Computed values

Crystal  Symmetry  System  Theory  Remark  Result
monoclinic Ca2IrGaO6  C2/m  -  r²SCAN  -  density of states within about 0.2 eV of the Fermi level 0.377 states/eV per atom; spin polarisation near the Fermi level -98.38 %; largest spin moment on one atom 1.114 μB
K2NiF4-type Sr2MoO4  -  uniaxial [001] strain of +2%  LDA  -  density of states within about 0.2 eV of the Fermi level 0.324 states/eV per atom
Hg2PoTe  P4/mmm  +1% uniaxial strain along [110]  PBEsol  -  density of states within about 0.2 eV of the Fermi level 0.580 states/eV per atom; mean Fermi velocity 8.289 10⁵ m/s; energy relative to the unstrained cell 0.893 meV/atom; uniaxial stress, positive in tension 0.920 GPa
rhombohedral Fe2NiB3  R32  -  HISS  doubtful: a missing or small moment may come from starting with too little spin, or none  density of states within about 0.2 eV of the Fermi level 0.199 states/eV per atom
tetragonal ZrRh6Ga  P4/mmm  -  WC  -  density of states within about 0.2 eV of the Fermi level 0.826 states/eV per atom
monoclinic Ru4NiGe5  C2/m  -  HSE06  -  density of states within about 0.2 eV of the Fermi level 0.356 states/eV per atom
tetragonal CrCo7  P4/mmm  -  r²SCAN  -  density of states within about 0.2 eV of the Fermi level 0.868 states/eV per atom; spin polarisation near the Fermi level 4.29 %
rhombohedral PdNi3GeSi3  R3  -  PBEsol  -  density of states within about 0.2 eV of the Fermi level 0.365 states/eV per atom